{"formula": "HfNiIr2", "sg": "#123", "xc": "r2SCAN", "maximum ρλ over the transport axes [×10⁻¹⁶ Ω m²]": 12.7}